First-principles data

SnGeSi₂O₈ (No. 5) | DFT-PBE | compression modulus 16 GPa